Computed values

β-Si3N4, Re substitutional on Si (Re_Si), charge +1, spin 1, about Cs symmetry, nucleus: Re with 4 N at 1.85 to 1.94 Å, part of the defect and with the most spin by r2SCAN on HSE06 geometries (remark: transition-metal guests' couplings missed their lab check; the orbital term is left out, and may be large) -> anisotropic ¹⁸⁷Re hyperfine constant b (A∥ = a + 2b) 62.3 MHz
α-GaN, Re substitutional on Ga (Re_Ga), charge +1, spin 1/2, about Cs symmetry, nucleus: Re with 4 N at 1.93 to 2.04 Å, part of the defect and with the most spin by HSE06 (remark: transition-metal guests' couplings missed their lab check; the orbital term is left out, and may be large) -> anisotropic ¹⁸⁷Re hyperfine constant b (A∥ = a + 2b) -213 MHz